Q: What does r²SCAN-D4/SMD//B3LYP-D4 give for the aqueous cleavage of the Sn-O bond of Sn(OH)3-OSn(OH)2CH3 (a cluster model of a tin-oxo resist) by F⁻ (with 3 extra explicit water molecules and 1 M etchant, route where the new group first attaches to the metal) (remark: this method missed its lab check; includes the metal's uptake of water; the metal may hold too few waters; forms with a further bridge, which can be much lower, were left out)?
A: The Gibbs free energy of the reactant complex relative to the separated reactants at 25 °C is -33.0 kJ/mol, the Gibbs free energy of the first transition state (Sn-F bond formation and H transfer) relative to the separated reactants at 25 °C is -20.5 kJ/mol, the ΔG of the intermediate vs. separated reactants (bond intact, new ligand other than H2O on the metal, 25 °C) is -79.8 kJ/mol, the ΔG(isolated reactants → transition state 2) for cleavage of the Sn–O bond at 25 °C is -30.0 kJ/mol and the Gibbs free energy of the product complex relative to the separated reactants at 25 °C is -42.6 kJ/mol.

Q: What does r²SCAN-D4/SMD//B3LYP-D4 give for aqueous Si–N bond cleavage in Si(NH₂)₃-NHSiH₃ (Si3N4 cluster model) by H2O with the assistance of HF (with 3 extra explicit water molecules and 1 M etchant, via an associative route) (remark: this method missed its lab check)?
A: The Gibbs free energy of the reactant complex relative to the separated reactants at 25 °C is -11.5 kJ/mol, the ΔG of TS1 for Si-O bond formation at 25 °C with respect to the separate reactants is 20.5 kJ/mol, the ΔG for forming the first intermediate, an adduct, from the separate reactants at 25 °C is 13.4 kJ/mol, the Gibbs energy ΔG of the 2nd intermediate (addition complex) relative to the infinitely separated reactants at 25 °C is -12.2 kJ/mol, the free energy of the H-transfer transition state TS3 relative to the isolated reactants at 25 °C is -0.6 kJ/mol and the relative Gibbs energy of intermediate 3 (adduct, 25 °C, separated reactants = 0) is -32.7 kJ/mol.

Task: estimate the ωB97M-V/SMD//B3LYP-D4 result for Si–H bond oxidation in Si(OH)₃-H by aqueous peracetic acid (PAA) (explicit solvation by 3 extra waters, 1 molar etchant, oxidation in more than one elementary step) (remark: this method missed its lab check).
Answer: Gibbs free energy of the reactant complex relative to the separated reactants at 25 °C 10.5 kJ/mol, ΔG for forming the first intermediate, an adduct, from the separate reactants at 25 °C 66.2 kJ/mol, free energy of the second transition state (2 hydrogen transfers) with respect to the isolated reactants at 25 °C 70.2 kJ/mol, Gibbs energy ΔG of the 2nd intermediate (addition complex) relative to the infinitely separated reactants at 25 °C 44.0 kJ/mol and Gibbs free energy of the product complex relative to the separated reactants at 25 °C -439.9 kJ/mol

Q: What does DLPNO-CCSD(T)/CBS//B3LYP-D4 plus ωB97M-V/SMD solvation give for the wet-etch step in which aqueous HF cleaves the Si-H bond on silicon (modeled as the cluster SiH(SiH₃)₂-H) (with 3 extra explicit water molecules and 1 M etchant, via an associative route) (remark: this method missed its lab check)?
A: The Gibbs free energy of the reactant complex relative to the separated reactants at 25 °C is 32.0 kJ/mol, the G(TS1) − ΣG(isolated reactants) at 25 °C (Si–F bond formation and 2 H transfers) is 101.6 kJ/mol, the ΔG(INT) vs. separated reactants (adduct, 25 °C) is 101.8 kJ/mol and the Gibbs free energy of the product complex relative to the separated reactants at 25 °C is -26.7 kJ/mol.

Q: What does ωB97M-V/SMD//B3LYP-D4 give for aqueous-phase silicon–oxygen bond cleavage by H₃PO₄ in hydrogen silsesquioxane modeled as the SiH₂(OH)–OSiH₃ cluster (with 3 extra explicit water molecules and 1 M etchant, via an associative route) (remark: this method missed its lab check)?
A: The Gibbs free energy of the reactant complex relative to the separated reactants at 25 °C is 23.8 kJ/mol, the ΔG of TS1 for Si-O bond formation at 25 °C with respect to the separate reactants is 63.6 kJ/mol, the ΔG(INT) vs. separated reactants (adduct, 25 °C) is 60.4 kJ/mol, the G(TS2) − G(separated reactants) for Si–O bond breaking with H transfer at 25 °C is 63.0 kJ/mol and the Gibbs free energy of the product complex relative to the separated reactants at 25 °C is 36.3 kJ/mol.

Task: estimate the PBE0-D3(BJ)/SMD//B3LYP-D4 result for the aqueous reaction Si(OH)₂NH(SiH₂NH)₃ (ring cluster model of silicon nitride) + OH⁻ with Si–N cleavage at Si(OH)₂-NH (with 3 extra explicit water molecules and 1 M etchant, via an associative route) (remark: this method missed its lab check).
Answer: Gibbs free energy of the reactant complex relative to the separated reactants at 25 °C -10.5 kJ/mol, Gibbs free energy of the first transition state (Si-O bond formation and H transfer) relative to the separated reactants at 25 °C 50.7 kJ/mol, ΔG for forming the first intermediate, an adduct, from the separate reactants at 25 °C 14.6 kJ/mol, Gibbs energy ΔG of the 2nd intermediate (addition complex) relative to the infinitely separated reactants at 25 °C 62.2 kJ/mol and Gibbs free energy of the product complex relative to the separated reactants at 25 °C -30.2 kJ/mol

Q: What does DLPNO-CCSD(T)/CBS//B3LYP-D4 plus ωB97M-V/SMD solvation give for Si–O bond cleavage in Si(OH)₃-OSiH₃ (a cluster model of SiO₂) by HF₂⁻ in aqueous solution (with 2 extra explicit water molecules and 1 M etchant, via an associative route) (remark: this method missed its lab check)?
A: The Gibbs free energy of the reactant complex relative to the separated reactants at 25 °C is 3.6 kJ/mol, the ΔG of TS1 for Si-F bond formation at 25 °C with respect to the separate reactants is 41.3 kJ/mol, the ΔG for forming the first intermediate, an adduct, from the separate reactants at 25 °C is 27.8 kJ/mol, the free energy of the hydrogen-transfer transition state TS2 with respect to the isolated reactants at 25 °C is 37.1 kJ/mol, the Gibbs energy ΔG of the 2nd intermediate (addition complex) relative to the infinitely separated reactants at 25 °C is 36.7 kJ/mol and the Gibbs free energy change from the isolated reactants to transition state 3 (silicon–oxygen bond scission) at 25 °C is 44.4 kJ/mol.

Task: estimate the ωB97M-V/C-PCM//B3LYP-D4 result for the Si–H bond-breaking reaction of the model silicon cluster Si(SiH₃)₃-H with HF₂⁻ in water (with 3 extra explicit water molecules and 1 M etchant, via an associative route) (remark: this method missed its lab check).
Answer: Gibbs free energy of the reactant complex relative to the separated reactants at 25 °C 35.3 kJ/mol, G(TS1) − ΣG(isolated reactants) at 25 °C (Si–F bond formation and 2 H transfers) 73.9 kJ/mol, ΔG(INT) vs. separated reactants (adduct, 25 °C) 65.0 kJ/mol, G(TS2) − G(separated reactants) for the Si–H bond-breaking and H-transfer step at 25 °C 92.3 kJ/mol and Gibbs free energy of the product complex relative to the separated reactants at 25 °C -28.6 kJ/mol

Q: What does PBE0-D3(BJ)/SMD//B3LYP-D4 give for the GeH(GeH₃)₂-H + HO₂⁻ reaction (aqueous Ge–H oxidation, Ge cluster model) (single-step oxidation in 1 M etchant, 4 extra water molecules treated explicitly) (remark: this method missed its lab check)?
A: The Gibbs free energy of the reactant complex relative to the separated reactants at 25 °C is 18.7 kJ/mol, the ΔG(separated reactants → TS, 25 °C) for concerted formation of Ge–O and H–O and cleavage of Ge–H and O–O is 104.5 kJ/mol and the Gibbs free energy of the product complex relative to the separated reactants at 25 °C is -334.8 kJ/mol.

Q: What does PBE0-D3(BJ)/SMD//B3LYP-D4 give for the oxidative attack of H₂O₂ on the Si–Si bond of SiH₂(SiH₃)–SiH₃ (a cluster representing silicon) in water (explicit solvation by 3 extra waters, 1 molar etchant, oxidation in more than one elementary step) (remark: this method missed its lab check)?
A: The Gibbs free energy of the reactant complex relative to the separated reactants at 25 °C is 29.9 kJ/mol, the G(TS1) − ΣG(isolated reactants) at 25 °C (Si–O bond formation and 2 H transfers) is 105.4 kJ/mol, the ΔG(INT) vs. separated reactants (bond intact, 25 °C) is 104.3 kJ/mol, the Gibbs free energy of TS2 (Si–O formation, Si–Si and O–O cleavage, H transfer) relative to the separated reactants at 25 °C is 119.3 kJ/mol and the Gibbs free energy of the product complex relative to the separated reactants at 25 °C is -438.4 kJ/mol.

Q: What does PBE0-D3(BJ)/SMD//B3LYP-D4 give for cleavage of the Si–C bond in Si(OH)₃-CH₃, a molecular model of low-k organosilicate glass, by aqueous HF (with 3 extra explicit water molecules and 1 M etchant, via an associative route) (remark: this method missed its lab check)?
A: The Gibbs free energy of the reactant complex relative to the separated reactants at 25 °C is 13.3 kJ/mol, the Gibbs free energy of the first transition state (Si-F bond formation and H transfer) relative to the separated reactants at 25 °C is 76.1 kJ/mol, the ΔG(INT) vs. separated reactants (adduct, 25 °C) is 67.3 kJ/mol, the ΔG(TS2) vs. separated reactants (Si–C scission, 2 H transfers, 25 °C) is 159.4 kJ/mol and the Gibbs free energy of the product complex relative to the separated reactants at 25 °C is -80.6 kJ/mol.

Task: estimate the LC-ωPBE-D3(BJ)/SMD//B3LYP-D4 result for the aqueous cleavage of the Si-N bond of Si(NH2)3-N(CH3)2 (a cluster model of SiCN) by H3PO4 (3 further explicit waters, etchant at 1 mol/L, associative path) (remark: this method missed its lab check).
Answer: Gibbs free energy of the reactant complex relative to the separated reactants at 25 °C -43.9 kJ/mol, Gibbs free energy of the first transition state (Si-O bond formation and H transfer) relative to the separated reactants at 25 °C -8.9 kJ/mol, ΔG(INT) vs. separated reactants (adduct, 25 °C) -101.7 kJ/mol, ΔG(isolated reactants → transition state 2) for cleavage of the Si–N bond at 25 °C -49.4 kJ/mol and Gibbs free energy of the product complex relative to the separated reactants at 25 °C -114.1 kJ/mol

Task: estimate the ωB97M-V/SMD//B3LYP-D4 result for the aqueous MoO₂(OH)-OMoO₂OH + HCl reaction (Mo–O cleavage, MoO₃ cluster model) (route starting with metal binding of the new group, in 1 M pre-associated etchant with 3 extra explicit solvent waters) (remark: this method missed its lab check; includes the metal's uptake of water; the metal may hold too few waters; forms with a further bridge, which can be much lower, were left out).
Answer: Gibbs free energy of the reactant complex relative to the separated reactants at 25 °C 5.1 kJ/mol, ΔG of TS1 for Mo-Cl bond formation at 25 °C with respect to the separate reactants 22.8 kJ/mol, free-energy difference at 25 °C (first intermediate, with the bond intact and a non-water entering group attached to the metal, minus separated reactants) -19.4 kJ/mol, free energy of the hydrogen-transfer transition state TS2 with respect to the isolated reactants at 25 °C 15.5 kJ/mol, G(INT2) − G(separated reactants) at 25 °C (bond intact, new non-aqua ligand on the metal) 14.8 kJ/mol and Gibbs free energy change from the isolated reactants to transition state 3 (molybdenum–oxygen bond scission) at 25 °C 69.3 kJ/mol

Task: estimate the r²SCAN-D4/SMD//B3LYP-D4 result for the aqueous cleavage of the B-O bond of B(OH)2-OSi(OH)3 (a cluster model of borosilicate glass) by water (helped by H2PO4⁻) (with 3 extra explicit water molecules and 1 M etchant, via an associative route) (remark: this method missed its lab check).
Answer: Gibbs free energy of the reactant complex relative to the separated reactants at 25 °C -0.8 kJ/mol, ΔG of TS1 for B-O bond formation at 25 °C with respect to the separate reactants 18.2 kJ/mol, ΔG for forming the first intermediate, an adduct, from the separate reactants at 25 °C 7.9 kJ/mol, free energy of the hydrogen-transfer transition state TS2 with respect to the isolated reactants at 25 °C 4.3 kJ/mol, Gibbs energy ΔG of the 2nd intermediate (addition complex) relative to the infinitely separated reactants at 25 °C 5.9 kJ/mol and TS3 free energy vs. free reactants (H transfer with B-O bond rupture, 25 °C) 18.5 kJ/mol

Task: estimate the ωB97M-V/C-PCM//B3LYP-D4 result for aqueous Y-O scission with F⁻ as the etching species (YF₂(H₂O)-OY(OH)₂(H₂O) cluster for Y₂O₃) (with 3 extra explicit water molecules and 1 M etchant, route where the new group first attaches to the metal) (remark: this method missed its lab check; includes the metal's uptake of water; the metal may hold too few waters; forms with a further bridge, which can be much lower, were left out).
Answer: Gibbs free energy of the reactant complex relative to the separated reactants at 25 °C -133.5 kJ/mol, ΔG of TS1 for Y-F bond formation at 25 °C with respect to the separate reactants -110.2 kJ/mol, free-energy difference at 25 °C (first intermediate, with the bond intact and a non-water entering group attached to the metal, minus separated reactants) -154.7 kJ/mol, free energy of the second transition state (2 hydrogen transfers) with respect to the isolated reactants at 25 °C -101.3 kJ/mol, G(INT2) − G(separated reactants) at 25 °C (bond intact, new non-aqua ligand on the metal) -108.6 kJ/mol and Gibbs free energy change from the isolated reactants to transition state 3 (yttrium–oxygen bond scission) at 25 °C -93.6 kJ/mol

Task: estimate the LC-ωPBE-D3(BJ)/SMD//B3LYP-D4 result for Si-N hydrolysis in Si(NHSiH₃)(OSiH₃)(OH)-NHSiH₃ (SiON cluster model, aqueous, H₃PO₄-assisted) (with 3 extra explicit water molecules and 1 M etchant, via an associative route) (remark: this method missed its lab check).
Answer: Gibbs free energy of the reactant complex relative to the separated reactants at 25 °C 23.8 kJ/mol, ΔG of TS1 for Si-O bond formation at 25 °C with respect to the separate reactants 51.2 kJ/mol, ΔG for forming the first intermediate, an adduct, from the separate reactants at 25 °C 33.9 kJ/mol, Gibbs energy ΔG of the 2nd intermediate (addition complex) relative to the infinitely separated reactants at 25 °C 23.4 kJ/mol, Gibbs free energy change from the isolated reactants to transition state 3 (silicon–nitrogen bond scission) at 25 °C 36.2 kJ/mol and Gibbs free energy of the product complex relative to the separated reactants at 25 °C -31.5 kJ/mol

Q: What does ωB97M-V/SMD//B3LYP-D4 give for the scission of the Si-N bond of Si(NH₂)₂F-NHSiH₃ (a Si3N4 model cluster) by HF₂⁻ in aqueous solution (1 further explicit water, etchant at 1 mol/L, associative path) (remark: this method missed its lab check; with so few waters the separated reactants lie too high, so the etchant seems too reactive)?
A: The Gibbs free energy of the reactant complex relative to the separated reactants at 25 °C is 25.3 kJ/mol, the Gibbs free energy of the first transition state (Si-F bond formation and H transfer) relative to the separated reactants at 25 °C is 40.3 kJ/mol, the ΔG for forming the first intermediate, an adduct, from the separate reactants at 25 °C is 21.2 kJ/mol, the Gibbs energy ΔG of the 2nd intermediate (addition complex) relative to the infinitely separated reactants at 25 °C is -13.0 kJ/mol, the Gibbs energy ΔG of transition state 3 (silicon–fluorine bond formation) at 25 °C with respect to the reactants at infinite separation is 28.9 kJ/mol and the relative Gibbs energy of intermediate 3 (adduct, 25 °C, separated reactants = 0) is -18.5 kJ/mol.

Q: What does LC-ωPBE-D3(BJ)/SMD//B3LYP-D4 give for the aqueous cleavage of the B-N bond of B(OH)2-NHB(NH2)2 (a cluster model of boron nitride) by acid hydrolysis with H3O⁺ (3 further explicit waters, etchant at 1 mol/L, associative path) (remark: this method missed its lab check)?
A: The Gibbs free energy of the reactant complex relative to the separated reactants at 25 °C is -6.7 kJ/mol, the ΔG of TS1 for B-O bond formation at 25 °C with respect to the separate reactants is 39.3 kJ/mol, the ΔG for forming the first intermediate, an adduct, from the separate reactants at 25 °C is 10.5 kJ/mol, the free energy of the hydrogen-transfer transition state TS2 with respect to the isolated reactants at 25 °C is 14.9 kJ/mol, the Gibbs energy ΔG of the 2nd intermediate (addition complex) relative to the infinitely separated reactants at 25 °C is 12.6 kJ/mol and the Gibbs free energy of the product complex relative to the separated reactants at 25 °C is -29.7 kJ/mol.

Task: estimate the PBE0-D3(BJ)/SMD//B3LYP-D4 result for the aqueous cleavage of the Si-H bond of Si(GeH3)(SiH3)(OH)-H (a cluster model of SiGe) by OH⁻ (3 further explicit waters, etchant at 1 mol/L, associative path) (remark: this method missed its lab check).
Answer: Gibbs free energy of the reactant complex relative to the separated reactants at 25 °C -15.2 kJ/mol, Gibbs free energy of the first transition state (Si-O bond formation and H transfer) relative to the separated reactants at 25 °C 38.3 kJ/mol, ΔG(INT) vs. separated reactants (adduct, 25 °C) 5.3 kJ/mol, G_rel of TS2 (Si-H scission, 2 H transfers, T = 25 °C, isolated reactants as zero) 37.6 kJ/mol and Gibbs free energy of the product complex relative to the separated reactants at 25 °C -77.2 kJ/mol

Task: estimate the PBE0-D3(BJ)/SMD//B3LYP-D4 result for the aqueous cleavage of the Si-O bond of Si(NH2)(OH)2-OSiH3 (a cluster model of silicon oxynitride) by acid hydrolysis with H3O⁺ (3 further explicit waters, etchant at 1 mol/L, associative path) (remark: this method missed its lab check).
Answer: Gibbs free energy of the reactant complex relative to the separated reactants at 25 °C -12.1 kJ/mol, ΔG of TS1 for Si-O bond formation at 25 °C with respect to the separate reactants 4.8 kJ/mol, ΔG for forming the first intermediate, an adduct, from the separate reactants at 25 °C -6.3 kJ/mol, Gibbs energy ΔG of the 2nd intermediate (addition complex) relative to the infinitely separated reactants at 25 °C 0.4 kJ/mol, free energy of the H-transfer transition state TS3 relative to the isolated reactants at 25 °C 15.4 kJ/mol and relative Gibbs energy of intermediate 3 (adduct, 25 °C, separated reactants = 0) 11.1 kJ/mol

Q: What does ωB97M-V/C-PCM//B3LYP-D4 give for the cleavage of the Si–Cl bond by water, assisted by H₃PO₄, in the Si(SiH₃)₃–Cl cluster model of halogen-etched silicon in aqueous solution (with 3 extra explicit water molecules and 1 M etchant, via an associative route) (remark: this method missed its lab check)?
A: The Gibbs free energy of the reactant complex relative to the separated reactants at 25 °C is 41.0 kJ/mol, the ΔG of TS1 for Si-O bond formation at 25 °C with respect to the separate reactants is 40.6 kJ/mol, the ΔG(INT) vs. separated reactants (adduct, 25 °C) is 37.9 kJ/mol, the G(TS2) − G(separated reactants) for Si–Cl bond breaking with H transfer at 25 °C is 41.6 kJ/mol and the Gibbs free energy of the product complex relative to the separated reactants at 25 °C is 4.2 kJ/mol.

Task: estimate the ωB97M-V/SMD//B3LYP-D4 result for the reaction of water with Si(CH₂SiH₃)(OH)₂–CH₂SiH₃ (model compound for SiC or SiCO) that cleaves the Si–C linkage in aqueous solution (+3 explicit H2O, pure H2O, direct, no adduct) (remark: this method missed its lab check).
Answer: Gibbs free energy of the reactant complex relative to the separated reactants at 25 °C 10.1 kJ/mol, Gibbs energy of the transition state relative to the separated reactants (Si-O forms, Si-C breaks and 4 H transfers, 25 °C) 189.2 kJ/mol and Gibbs free energy of the product complex relative to the separated reactants at 25 °C -69.8 kJ/mol

Task: estimate the ωB97M-V/C-PCM//B3LYP-D4 result for aqueous Si–N bond cleavage in Si(NHSiH₃)₃-NH₂ (Si3N4 cluster model) by H2O with the assistance of NH₃ (with 3 extra explicit water molecules and 1 M etchant, via an associative route) (remark: this method missed its lab check).
Answer: Gibbs free energy of the reactant complex relative to the separated reactants at 25 °C 25.8 kJ/mol, Gibbs free energy of the first transition state (Si-O bond formation and H transfer) relative to the separated reactants at 25 °C 81.4 kJ/mol, ΔG for forming the first intermediate, an adduct, from the separate reactants at 25 °C 76.6 kJ/mol, free energy of the hydrogen-transfer transition state TS2 with respect to the isolated reactants at 25 °C 77.5 kJ/mol, Gibbs energy ΔG of the 2nd intermediate (addition complex) relative to the infinitely separated reactants at 25 °C 18.8 kJ/mol and Gibbs free energy of the product complex relative to the separated reactants at 25 °C -13.9 kJ/mol

Q: What does LC-ωPBE-D3(BJ)/SMD//B3LYP-D4 give for the aqueous cleavage of the Si-N bond of SiCl(OH)2-NHSiH3 (a cluster model of nitride with leftover Cl) by OH⁻ (with 3 extra explicit water molecules and 1 M etchant, via an associative route) (remark: this method missed its lab check)?
A: The Gibbs free energy of the reactant complex relative to the separated reactants at 25 °C is -15.4 kJ/mol, the Gibbs free energy of the first transition state (Si-O bond formation and H transfer) relative to the separated reactants at 25 °C is 43.0 kJ/mol, the ΔG(INT) vs. separated reactants (adduct, 25 °C) is -20.3 kJ/mol, the Gibbs energy change from the separated reactants to transition state 2 (Si–N bond scission accompanied by 2 hydrogen transfers) at 25 °C is 47.9 kJ/mol and the Gibbs free energy of the product complex relative to the separated reactants at 25 °C is -42.6 kJ/mol.